Within r²SCAN, Mo7Ti (Cmmm, No. 65) (-3% biaxial strain in the (100) plane) is found to have a volume of 15.1 Å³/atom. Co3IrNi3 (R3m, No. 160) was studied in GGA-PBEsol, where its volume equals 11.2 Å³/atom. Within GGA-PBEsol, Ta7Ti (P4/mmm, No. 123) is found to have a volume of 17.5 Å³/atom. Bi2FeNb6 (P-62m, No. 189) was studied in GGA-PBEsol, where its volume equals 18.5 Å³/atom. Within GGA-PBEsol, Ce2FeMgO6 (C2/m, No. 12) (at 6 GPa) is found to have a volume of 11.2 Å³/atom. Within HSE, Cu2HgSnTe4 (Ama2) is found to have a volume of 30.4 Å³/atom. Within r²SCAN, Ag2Te3 (Fdd2, No. 43) is found to have a volume of 31.1 Å³/atom. Al2As3In2P (Cmmm, No. 65) (at 8 GPa) was studied in r²SCAN, where its volume equals 18.7 Å³/atom. CuGa4La2Pd3 (P-4m2, No. 115) (-0.8% uniaxial strain along [100]) was studied in PET-OMAD-S (machine-learned potential), where its volume equals 18.9 Å³/atom. Ge2Ir7Si2 (P3m1, No. 156) was studied in GGA-PBEsol, where its volume equals 15.0 Å³/atom. Within MS-PBEl, Ta7Ni (I4/mmm) (at 4.5 GPa) is found to have a volume of 16.5 Å³/atom. Within vdW-DF3-opt1, AlCo3MoTi3 (P-6m2, No. 187) is found to have a volume of 13.4 Å³/atom. Al2As3In (Cm, No. 8) (Cm order) was studied in GGA-PBEsol, where its volume equals 24.5 Å³/atom. Cu6MoO8 (Pm-3, No. 200) (-1.2% uniaxial strain along [110]) was studied in GGA-PBEsol, where its volume equals 10.7 Å³/atom. C10H6Br2AgI4N2 (P-1, No. 2) was studied in rVV10, where its volume equals 18.1 Å³/atom. Au3AgSn3 (Cm) (-1% biaxial strain in the (100) plane) was studied in GGA-PBEsol, where its volume equals 21.4 Å³/atom. InN5Sc2Y2 (Immm, No. 71) was studied in MACE-MPA-0 (machine-learned potential), where its volume equals 13.2 Å³/atom. Within r²SCAN, Ni2SSe (I-4m2) is found to have a volume of 17.0 Å³/atom. Hf3V2C3N2 (I4/mmm) was studied in GGA-PBEsol, where its volume equals 10.7 Å³/atom. Al2Ga2S5Se (C2, No. 5) was studied in SCAN, where its volume equals 18.1 Å³/atom. fergusonite GdNbO4 (+1% uniaxial strain along [010]) was studied in r²SCAN, where its volume equals 12.8 Å³/atom. L10 NiPt (-1.2% biaxial strain in the (100) plane) was studied in PET-OMat-S (machine-learned potential), where its volume equals 13.2 Å³/atom. Within r²SCAN, AgAl6CoCu2 (P3m1, No. 156) is found to have a volume of 14.9 Å³/atom. COV2 (P6_3/mmc, No. 194) was studied in HISS, where its volume equals 8.9 Å³/atom.